First-principles data

[SevenNet-l3i5 (machine-learned potential)] BP in P63/mmc (remark: doubtful: it relaxed to a cell whose proportions differ from the given one's by over 8%): energy relative to zinc blende = 1182 meV/atom
[r²SCAN] InP (indium(III) phosphide) in P-6m2 (remark: doubtful: it includes the strain energy of another functional's geometry): energy relative to zinc blende = 484.3 meV/atom
[GGA-PBE] CdS (cadmium(II) sulfide) in P6_3/mmc: energy relative to zinc blende = 176.1 meV/atom
[WC] GaAs (gallium(III) arsenide) in R-3m (remark: doubtful: it includes the strain energy of another functional's geometry): energy relative to zinc blende = 135.0 meV/atom
[PET-OMat-S (machine-learned potential)] layered hexagonal AlN in P63/mmc: energy relative to zinc blende = 93.15 meV/atom
[GFN1-xTB (tight binding)] w-boron monoarsenide: energy relative to zinc blende = 17.00 meV/atom
[GGA-PBE] GaN (gallium(III) nitride) in P6_3/mmc: energy relative to zinc blende = 602.8 meV/atom
[GGA-PBEsol] hexagonal zinc telluride in P6_3mc (remark: doubtful: it includes the strain energy of another functional's geometry): energy relative to zinc blende = 5.69 meV/atom
[WC] wurtzite beryllium telluride: energy relative to zinc blende = 4.55 meV/atom
[GGA-PBE] rock-salt GaP in Fm-3m (remark: doubtful: it includes the strain energy of another functional's geometry): energy relative to zinc blende = 369.4 meV/atom
[GFN1-xTB (tight binding)] rock-salt indium(III) nitride, initial structure: rock salt: energy relative to zinc blende = 135.5 meV/atom
[GGA-PBE] 4H-carborundum, initial space group P63mc, form 1 (remark: doubtful: it includes the strain energy of another functional's geometry): energy relative to zinc blende = 0.08 meV/atom
[GGA-PBEsol] GaSb (gallium(III) antimonide) in I-4m2 (remark: doubtful: it includes the strain energy of another functional's geometry): energy relative to zinc blende = 135.9 meV/atom
[GGA-PBEsol] ZnO (zinc(II) oxide) in P6_3/mmc (remark: doubtful: it includes the strain energy of another functional's geometry): energy relative to zinc blende = 263.2 meV/atom
[LDA] hexagonal zinc(II) selenide (remark: doubtful: it includes the strain energy of another functional's geometry): energy relative to zinc blende = 4.83 meV/atom
[r2SCAN+D3(BJ)] wurtzite CuI in P63mc (remark: doubtful: it includes the strain energy of another functional's geometry): energy relative to zinc blende = 2.40 meV/atom
[GFN1-xTB (tight binding)] wurtzite aluminium arsenide: energy relative to zinc blende = -0.17 meV/atom
[PBE+D3(BJ)] wurtzite magnesium telluride: energy relative to zinc blende = -0.88 meV/atom
[PBEsol+D3(BJ)] wurtzite aluminium antimonide: energy relative to zinc blende = 5.76 meV/atom
[GGA-PBEsol] NiAs-type magnesium selenide: energy relative to zinc blende = -41.43 meV/atom
[LDA] CdO (cadmium(II) oxide) in P4_2/mnm (remark: doubtful: it includes the strain energy of another functional's geometry): energy relative to zinc blende = 19.47 meV/atom
[r2SCAN+D3(BJ)] ZnS (zinc(II) sulfide) in P6_422: energy relative to zinc blende = 176.7 meV/atom
[SevenNet-l3i5 (machine-learned potential)] wurtzite aluminium phosphide: energy relative to zinc blende = 7.90 meV/atom